crystal, space group, case, theory, remark, result, experiment
"freestanding (011)-oriented HfO2 thin film 8 cation layers thick, cut from the ferroelectric orthorhombic Pca2_1 phase", -, "c-axis polarization, per 37 Å² cell: 1 extra F⁻ on the positive side, 1 F in place of O on the negative side", one-shot HSE06 on r2SCAN+rVV10 orbitals and geometries, this method missed its lab check; the k-mesh can miss a band edge, bulk-based ionization potential (IP) of the positive polar face 9.49 eV; ionisation energy I from bulk E_v at the surface with negative bound charge 7.41 eV, -
gaseous tmeda⁺, -, "doublet, cation of: tetramethylethylenediamine", ωB97X-D3(BJ), -, shortest C–H bond length 1.098 Å; r_max(C–H) 1.107 Å; shortest C–N bond length 1.386 Å; r_max(C–N) 1.452 Å; C–C bond distance 1.678 Å, -
NiSi2, Fm-3m, "unsupported 1.79-nm-thick nanosheet with (100) faces, made, 13 atomic layers, symmetric Si termination", r²SCAN, this method missed its lab check on elements' work functions, workfunction ϕ 4.89 eV, -
gaseous Si(iPr)F3, -, -, PBE0-D3(BJ), -, interatomic distance between the central silicon atom and the carbon atom of the ligand 1.842 Å; interatomic distance between the central silicon atom and the fluorine atom of the ligand 1.582 Å; IAO charge on the central Si 1.92 e; net atomic charge of the central silicon atom by Bader partitioning 3.19 e, -
RhAl, Pm-3m, "(100) face, outer planes as cut: Al/Rh/Al/Rh at depths of 0.0/1.5/3.0/4.5 Å", RPBE//rev-vdW-DF2, not checked against measurements, E_vac − E_F 3.9 eV, -
amorphous In-Ga-Zn oxide (In:Ga:Zn = 2:1:1), -, "In atom (bonded to 4 O and 1 H; to 5 O without the defect; 2.17 Å from the defect) at an O vacancy holding one H (charge +1; as H on metal; the missing O was bonded to 3 In and 1 Zn; nearest metals Zn at 1.9 Å, In at 2.2 Å, In at 2.4 Å, In at 2.6 Å and In at 3.5 Å)", r²SCAN, "such values missed their lab check, which had only other elements; a learned potential made the glass", ¹¹⁵In quadrupolar coupling constant C_Q 401 MHz; asymmetry parameter of the nuclear quadrupole interaction 0.29, -
rock-salt MgO, -, Br on the O site, r²SCAN, -, Bader charge on Br for defect charge state q = +1 -0.92 e, -
gas-phase dissociation GaMe(OMe)2 → Ga(OMe)2 + CH3, -, -, CCSD(T)//ωB97X-D3(BJ), not checked against measurements, energy required to break the bond at T = 0 K 3.32 eV, -
Al3Sc, Pm-3m, "randomly placed interstitial H atoms, 5.8 per 100 lattice sites, begun on the site that a learned potential chose", PBEsol, the interstitials may not be on their most stable site, smallest nearest-neighbour separation between hydrogen atoms 2.27 Å; shortest H–Sc distance 1.89 Å; shortest H–Al distance 1.80 Å; smallest nearest-neighbour separation between scandium atoms 4.02 Å; shortest Sc–Al distance 2.75 Å; smallest nearest-neighbour separation between aluminum atoms 2.73 Å, -
reactant-complex minimum on the gas-phase potential energy surface for the protolysis RhCl(CO)2 + (CH3)3CNH2 → Rh((CH3)3CNH)(CO)2 + HCl, -, multiplicity: singlet, PBE0-D3(BJ)//ωB97X-D3(BJ), not checked against measurements, relative enthalpy ΔH at 298 K (isolated reactants taken as zero) -170.0 kJ mol⁻¹, -
aqueous Ge–Si oxidation reaction between HOCl and the GeH2(SiH3)–SiH3 molecular cluster model of SiGe, -, "single-step oxidation in 1 M etchant, 3 extra water molecules treated explicitly", ωB97M-V/C-PCM//B3LYP-D4, this method missed its lab check; ωB97M-V's barriers for Ge and SiGe are far above those from measured etch rates, activation free energy at 25 °C (largest rise from the reactants or any earlier minimum) 118.7 kJ mol⁻¹; log10 of the per-bond transition state theory rate in s⁻¹ at 25 °C in 1 M etchant -8.0, -
the gas-phase dissociative ionization e⁻ + SiH2Cl → SiHCl⁺ + H + 2 e⁻, -, -, PBE0-D3(BJ)//ωB97X-D3(BJ), not checked against measurements, minimum energy thermochemically required for the reaction at 0 K 11.58 eV, -
gas-phase oxidative-addition pathway from PtCl2(CO) + SiH2Cl2 to Pt(SiH2Cl)Cl3(CO), -, -, ωB97M-V//ωB97X-D3(BJ), -, Eckart transmission coefficient for the highest-energy transition state at 100 °C 1; Eckart transmission coefficient for the highest-energy transition state at 200 °C 1; Eckart transmission coefficient for the highest-energy transition state at 300 °C 1; Eckart transmission coefficient for the highest-energy transition state at 400 °C 1, -
tetragonal (P42/nmc) HfO2 with Gd on 6.25% of the cation sites and Ta on 6.25% of the cation sites, -, "stress-free, one quasi-random Hf28Gd2Ta2O64 cell", r2SCAN+rVV10, "the tetragonal cell is distorted, and is tetragonal only on average", "average effective coordination number of O 3.2; d_mean(O), bond length 2.129 Å", -
single Rh atom on free-standing monolayer 1H-MoSe2 with a single Mo vacancy, -, at its most stable site, r2SCAN+rVV10, -, normal distance to the central plane of the 2D layer 0.00 Å; Bader charge on the Rh atom 0.20 e; local magnetic moment on the Rh atom from Hirshfeld partitioning 0.16 Bohr magnetons; total spin magnetic moment 1 Bohr magnetons; closest Rh–Se distance 2.44 Å; closest Rh–Mo distance 3.07 Å, -
a-InGaZnO (In:Ga:Zn = 1:3:2), -, "O atom (bonded to 3 Ga; 3.29 Å from the defect) at interstitial H (charge -1; as a hydroxyl; nearest metals Ga at 2.5 Å, Zn at 2.5 Å, Ga at 2.6 Å, In at 3.0 Å and Zn at 3.4 Å)", LAK on r2SCAN geometries, "such values missed their lab check; a learned potential made the glass; metals trap two of the electrons, and in HSE06 such forms are almost never as stable as charge +1", ¹⁷O quadrupolar coupling constant C_Q 5.40 MHz, -
cubic InP, F-43m, "Ge on the P site, lowest-energy configuration for each charge state", HSE06, -, "acceptor ionization energy (0/-1) 0.26 eV; dε(0/-1)/dP, referenced to the VBM -5 meV/GPa; rate of change with pressure of E_C − E_T for the (0/-1) level 94 meV/GPa", "InP (F-43m): defect level above the valence band = 210 meV (for Ge, acceptor, P site)"
the reaction CH2CHCH2* → CH2CHCH* + H* on Co/Si-terminated CoSi(100), -, -, harmonic transition-state theory on optB88-vdW//rev-vdW-DF2, "the same calculation in rev-vdW-DF2 missed its lab check on barriers; the barrier may be too low, as DFT didn't follow the whole path", log10 of the forward rate constant in s⁻¹ at 200 °C 1.8; log10 of the forward rate constant in s⁻¹ at 300 °C 4.0; log10 of the forward rate constant in s⁻¹ at 400 °C 5.5; base-10 logarithm of the per-site reverse rate constant in s⁻¹ at 300 °C and unit coverages 8.0, -
gaseous CF3CH=CHCF3, -, "name: (E)-1,1,1,4,4,4-hexafluoro-2-butene", ωB97X-D3(BJ), -, r(C–F) 1.345 Å; shortest C–C bond length 1.319 Å; maximum C-C bond length 1.502 Å; r(C–H) 1.084 Å, -
amorphous In-Zn-O with In:Zn = 1:2, -, "Zn atom (bonded to 4 O; 3.57 Å from the defect) at an O vacancy holding two H (charge +2; as one H on metal and a hydroxyl; the missing O was bonded to 2 In and 2 Zn; nearest metals Zn at 2.0 Å, In at 2.1 Å, In at 2.6 Å, Zn at 3.0 Å and Zn at 3.0 Å)", HSE06 on r2SCAN geometries, such values missed their lab check; a learned potential made the glass, nuclear quadrupole coupling constant C_Q of ⁶⁷Zn 23.2 MHz, -
ceria (CeO2), Fm-3m, Ba on Ce's site, r2SCAN with HSE06 band edges, -, "maximum stable charge state, q_max 2 e; lowest stable defect charge state -2 e", -
gaseous Ni(CH2CHCH2)2, -, -, PBE0-D3(BJ), -, permanent electric dipole moment 0.01 D; E(HOMO) -6.37 eV; computed ΔE_HOMO-LUMO 6.18 eV; E_ZPE 371.0 kJ mol⁻¹; molar entropy in the standard state at 298 K 355 J/(mol K), -
Cu, Fm-3m, "Ti_Cu–P_Cu defect pair, 108-site cell, d_pair = 4.45 Å, site-to-site distance 4.37 Å, 2 host neighbors in common", r²SCAN, -, nearest P–Cu separation 2.50 Å; off-center displacement of P 0.05 Å, -
bare tungsten(110), -, "reaction [C5H14NSi]* + AlEt3 → Et* + [C5H14NSi]AlEt2* (AlEt3 = triethylaluminium) at a full inhibitor layer of (dimethylamino)trimethylsilane (bound by SiMe3(NMe2) → SiC5H14N* + ½ H2; 2.0 per nm²), in-plane cell area 1.48 nm²", rev-vdW-DF2//r2SCAN+rVV10, not checked against measurements, "E_TS relative to the separated reactants 1.45 eV; activation energy E_a referenced to the adsorbed state 2.03 eV; reaction energy before product desorption, relative to the separated reactants 0.31 eV", -